Calculated properties

La2RhCu2 (Cmcm, no. 63), (010) face by RPBE (remark: on (010), next to La and Rh, at a higher saddle than the lowest, with the bond at 1.33 Å) => DFT-RPBE transition state energy for dissociative chemisorption of N2 0.94 eV
MnFeB (Fmmm), (131) surface by RPBE (remark: on (131), next to Fe and Mn, at a higher saddle than the lowest, with the bond at 1.77 Å) => DFT-RPBE transition state energy for dissociative chemisorption of N2 0.52 eV
Th4Fe4AlSi3 (P4mm, no. 99), (001) face by RPBE (remark: on the first side of (001), next to Th, at a higher saddle than the lowest, with the bond at 1.22 Å) => DFT-RPBE transition state energy for dissociative chemisorption of N2 0.33 eV
Sc2Co3Ga (P63/mmc, no. 194), (10-12) face by RPBE (remark: on (10−12), next to Co and Sc, at a higher saddle than the lowest, with the bond at 1.30 Å) => DFT-RPBE transition state energy for dissociative chemisorption of N2 -0.09 eV
YB6 (Pm-3m, no. 221), (111) face by RPBE (remark: on (111), next to B and Y, at a higher saddle than the lowest, with the bond at 1.75 Å) => DFT-RPBE transition state energy for dissociative chemisorption of N2 1.97 eV
La2Rh2In (P4/mbm, no. 127), (001) face by RPBE (remark: on (001), next to In, La and Rh, at a higher saddle than the lowest, with the bond at 2.04 Å) => DFT-RPBE transition state energy for dissociative chemisorption of N2 1.6 eV